Calculations on dissolved K in Ti5Si3 [P63/mcm] (rich limits set by the pure elements or spontaneous vacancies, ignoring other compounds) with PBEsol on r2SCAN geometries (remark: the same calculation in r2SCAN missed its lab check) yield an equilibrium Ea for Ti-vacancy-assisted diffusion from the ground-state site, Ti-rich of 5.36 eV and an equilibrium activation energy for diffusion by the Ti vacancy mechanism, relative to its most stable site (Si-rich limit) of 4.02 eV.
With r²SCAN, we obtain for Re impurity in tetragonal Ti₂N [#136] (rich limits set by the pure elements or spontaneous vacancies, ignoring other compounds) (remark: this method missed its lab check) an equilibrium Ea for Ti-vacancy-assisted diffusion from the ground-state site, Ti-rich of 7.13 eV and an equilibrium activation energy for diffusion by the Ti vacancy mechanism, relative to its most stable site (N-rich limit) of 4.93 eV.